Calculated properties

ωB97M-V/C-PCM//B3LYP-D4 predicts that the aqueous cleavage of the Sn-O bond of Sn(OH)3-OIn(OH)2(H2O) (a cluster model of an oxide of In, Ga, Zn or Sn, such as IGZO or ITO) by H2O2 (keeping its O-O bond) (3 extra explicit H2O, [etchant] = 1 M, incoming ligand coordinates to the metal first) (remark: this method missed its lab check; the change with temperature is unreliable; the metal has fewer neighbors than in many solids, so may react far more easily than its film; the metal may hold too few waters; ωB97M-V's barriers on metals are below measured ones; forms with a further bridge, which can be much lower, were left out) has a decadic logarithm of the Eyring–Polanyi rate per bond in s⁻¹ at 80 °C with etchant at 1 mol dm⁻³ of 6.6.
PBE0-D3(BJ)/SMD//B3LYP-D4 gives the aqueous cleavage of the Si-O bond of SiF3-OB(OH)3⁻ (a cluster model of borosilicate glass) by water (3 additional explicit water molecules, pure water, associative mechanism) (remark: this method missed its lab check; the change with temperature is unreliable; rough, as its top isn't a saddle) a lg(k/s⁻¹) per bond from Eyring theory in pure H2O at 80 °C of 7.3 and a lg(k/s⁻¹) per bond from Eyring theory in pure H2O at 160 °C of 6.7.
r2SCAN-D4/SMD//B3LYP-D4 gives the aqueous oxidation of the Si-Si bond of Si(SiH3)2(OH)-SiH3 (a cluster model of silicon) by H2O2 with HCl (3 further explicit waters, etchant at 1 mol/L, its parts already together, multistep oxidation) (remark: this method missed its lab check; the change with temperature is unreliable) a log10 k (Eyring, per bond, k in s⁻¹, 80 °C, 1 M preassociated etchant) of -2.0.
PBE0-D3(BJ)/SMD//B3LYP-D4 gives the Si(OSiH3)F2-OSiH3 + 2 HF reaction (aqueous, Si-O cleavage, SiO2 cluster model) (3 additional explicit water molecules, 1 M preassociated etchant, associative pathway) (remark: this method missed its lab check; the change with temperature is unreliable) a log10 k (Eyring, per bond, k in s⁻¹, 80 °C, 1 M preassociated etchant) of 2.9.